Task: estimate the r²SCAN result for carborundum (SiC) (Iba2) (remark: doubtful).
Answer: mixing energy relative to Si and C in the Ia-3 structure -40.43 meV per atom

Task: estimate the PET-OMat-S (machine-learned potential) result for SiC3 (Cc).
Answer: mixing energy relative to Si and C in the Ia-3 structure 69.81 meV per atom